* Ge1 In2 Te4, ultrathin sheet: DFT-PBEsol work function 5.13 eV
* Cl12 In1 K4 Ta1 (R$\bar{3}$m), biaxial ε$_∥$ = +3%, (0001) plane: HSE06@PBE calculated band gap 3.42 eV
* Co3 Ga3 Mn1 Pb1 (R3), (0001) in-plane biaxial strain of +2%, no out-of-plane cell relaxation: PW91 calculated band gap 0.00 eV
* Hf1 O6 Sr2 Zr1 (Amm2): DFT-PBEsol electron effective mass 0.66 m_e
* Lu1 O4 Ta1 (P$\bar{4}$m2), 20 GPa: HSE06@PBE calculated band gap 4.42 eV
* CdS (P63mc), on the lattice of HgS: DFT-PBE mean distance to the nearest neighbour 2.598 Å, mean distance from the Cd site to its 4 nearest neighbours 2.600 Å
* ScVIr6B (F-43m), on the lattice of ScNbIr6B: DFT-PBE magnetic moment 0.05 μB/atom
* Cu2 Pt1 (R32): optB86b-vdW density of states within about 0.2 eV of the Fermi level 0.508 states/eV per atom
* Co1 Hf1 P1 Zr1 (P2$_1$/m), [100] axis strained uniaxially by -2.25%: DFT-PBE lattice constant a 5.112 Å, lattice constant b 3.650 Å, lattice constant c 7.397 Å, density 9.172 g/cm³, mean distance to the nearest neighbour 2.486 Å, shortest distance from Zr to its first shell of neighbours 2.667 Å
* Mg2CdCaSe4 (Cm): DFT-PBEsol lowest optical phonon at the zone centre (negative if imaginary) 30.45 cm⁻¹
* Ag6 As1 P1 S6 (R3), +2.4% strain along [0001], no Poisson relaxation: DFT (r2SCAN) hole mass (harmonic mean over directions) 0.599 m_e
* ScSn2BiO6 (Amm2): hybrid DFT (HSE06) calculated band gap 0.00 eV
* Al1 B1 Ga4 P6 (Cm): MACE-MPA-0 (machine-learned potential) bulk modulus 82 GPa
* MnCoPtNi (Pmmm): SevenNet-0 (machine-learned potential) formation energy -0.12 eV/atom
* Cd1 Mg4 O6 Zn1 (P$\bar{3}$m1), [11$\bar{2}$0] axis strained uniaxially by +1%: DFT-PBEsol hole mass (harmonic mean over directions) 1.250 m_e, energy relative to the unstrained cell 0.670 meV/atom, uniaxial stress, positive in tension 2.319 GPa
* Mg2 O4 Ti1 (P$\bar{3}$m1): MACE-MPA-0 (machine-learned potential) formation energy -2.94 eV/atom [expt.: Mg2 O4 Ti1 (Fd-3m): formation enthalpy -2164 kJ/mol, or -3.2046 eV/atom (298 K)]